Simulation summary

Crystal; Symmetry; Theory; a-axis resistivity at room temperature [μΩ-cm]; b-axis resistivity at room temperature [μΩ-cm]; Resistivity parallel to c at room temperature [μΩ-cm]
orthorhombic yttrium silicide (Y8Si11); Imm2; r2SCAN; 70; 34; 100